Calculated properties

With DFT-PBEsol, we obtain for monoclinic KNaLi2Be4Sb3P (Cm) a volumetric mass density of 3.661 g/cm³, a mean nearest-neighbour distance of 2.523 Å, a cell length a of 17.50 Å, a unit-cell parameter b of 4.041 Å, a length of lattice vector c of 6.992 Å and a β (conventional cell) of 111.2 degrees.
With DFT-r2SCAN, we obtain for trigonal SnZnS2 (P3m1) a volumetric mass density of 4.434 g/cm³, a mean nearest-neighbour distance of 2.443 Å, a cell length a of 3.877 Å, a length of lattice vector c of 7.141 Å and an average distance from the Zn site to its 10 nearest neighbors of 3.271 Å.